Computed values

Compound; Case; Method; Remark; ΔG_rxn at 25 °C [kJ/mol]
reaction H3PO4 + In(OH)2(OInCl2(H2O))(H2O) → P(O)(OH)2(OInCl2(H2O)) + In(OH)3(H2O) in aqueous solution; 1 M undissociated species in pure water, implicit solvent only; r2SCAN-D4/SMD//B3LYP-D4; checked against only a few measurements; 5.5
aqueous reaction H6F2O4Si4 (SMILES F[Si]1(F)O[SiH2]O[SiH2]O[SiH2]O1) + H3PO4 → SiF2(OP(O)(OH)2)(OSiH2OSiH2OSiH2OH); 1 M undissociated species in pure water, implicit solvent only; DLPNO-CCSD(T)/CBS//B3LYP-D4 plus ωB97M-V/SMD solvation; checked against only a few measurements; 40.0
aq. reaction producing Si(OH)2(GeH3)(SiH3) + GeH4 from H2O + Si(OH)(GeH3)2(SiH3); 1 M undissociated species in pure water, implicit solvent only; ωB97M-V/C-PCM//B3LYP-D4; checked against only a few measurements; -89.2
aq. reaction producing CH3COOH + GeF(OH)2(OGeH3) from CH3C(O)OOH + GeF(OH)2(GeH3); 1 M undissociated species in pure water, implicit solvent only; PBE0-D3(BJ)/SMD//B3LYP-D4; checked against only a few measurements; -339.2